With r²SCAN on HSE06 geometries, we obtain for the Li-Sn pair (Li_Ga–Sn_Ga) in gallium nitride (charge 0, spin 1/2, about C1 symmetry, nucleus: Ga with 4 N at 1.94 to 1.95 Å, 3.51 Å from the atom with the most spin) a nuclear quadrupole coupling constant (NQCC) of gallium-69 of 1.20 MHz and a spin-up minus spin-down electron count in the atom's Voronoi cell of -0.002 electrons.